Crystal  System  Method  Remark  log10 of the reaction probability per incident gas molecule at 300 °C
the reaction Ru(acac)2(CO)2* → Ru(acac)2(CO)* + CO* on Ru(0001) precovered with 23.9 B per nm²  1.59 nm² cell, acac: acetylacetonate  harmonic transition-state theory on r2SCAN+rVV10//rev-vdW-DF2  the same calculation in rev-vdW-DF2 missed its lab check on clean surfaces' barriers; the barrier may be too high, as the path starts above the reactants' lowest state; the saddle has no imaginary mode on a rigid slab; the surface itself rearranges; the search may have missed a lower arrangement of the layer; may be too fast, as any rise to the separated fragments isn't counted  -0.4